crystal, space group, case, functional, remark, result
CuRu2NbTa2, P4mm, "(1 1 0) slab, 6.4 Å film", HSE06 hybrid DFT, doubtful: it includes the strain energy of another functional's geometry, γ_surf 2.30 J/m^2
ZnCaGe, P6_3/mmc, "neutral Va_Ge center, 24-atom cell, from the pure elements", r2SCAN+SOC, -, E_form 2.56 eV